Calculated properties

Compound; Symmetry; Theory; Result
NaLi4Cl5; C2/m; r2SCAN + SOC; "valence split off energy 0.13 eV; valence spin splitting 0.00 meV; valence spin splitting coefficient α 0.00 eV Å; conduction spin splitting 0.00 meV; conduction spin splitting coefficient α 0.00 eV Å"
Ti4GaAlC2; P-6m2; r2SCAN meta-GGA; "mean Bader basin volume (Ti) 9.9 Å³; mean Bader basin volume (Ga) 22.0 Å³; mean Bader basin volume (Al) 22.5 Å³; mean Bader basin volume (C) 13.0 Å³"
rhombohedral Sc4CoCu2Al; #166; r2SCAN meta-GGA; "unscreened plasma energy of free electrons 3.76 eV; least unscreened plasma energy over polarisations 3.44 eV; lowest plasmon 13.59 eV; sunlight absorbed by an opaque piece 45 %; daylight through a 10 nm film 33 %; width of hyperbolic range 0.00 eV"
tetragonal NiRhIr4; #123; r2SCAN meta-GGA; "absorption of a small sphere in water (400 to 700 nm) 7.5 μm²/μm³; absorption of a small sphere in water (700 to 1350 nm) 1.8 μm²/μm³"
monoclinic SrCa6Rh; #15; r2SCAN meta-GGA; resistivity times mean free path along worst axis 38.3 ×10⁻¹⁶ Ω m²
hexagonal YAu2Sn; #194; r2SCAN meta-GGA; mean interband ε2 from 800 to 2500 nm 33
TlCu2Br8; P-1; r2SCAN+rVV10; "nearest neighbours (Cu–Br) 2.37 Å; nearest neighbours (Tl–Br) 2.75 Å"
LaAl4Am3O12; C2; r2SCAN shifted to the HSE06 gap; "refractive index at 589 nm (at 45° from c) 2.13; refractive index at 589 nm (along b) 2.15; refractive index at 589 nm (at 26° from a) 2.31"
LaPdCu4; F-43m; r2SCAN meta-GGA; "reflectance (450 nm) 50 %; reflectance (550 nm) 55 %; reflectance (633 nm) 50 %; reflectance (650 nm) 48 %"
UOSeI; R3m; r2SCAN+rVV10; formation energy -2.0 eV per atom
monoclinic CaPdAl3; #11; r2SCAN meta-GGA; "absorption of a small sphere in water (400 to 700 nm) 19 μm²/μm³; absorption of a small sphere in water (700 to 1350 nm) 5.1 μm²/μm³"
monoclinic C12H12CdI2N2; #15; r2SCAN+rVV10; volume 12 Å³ per atom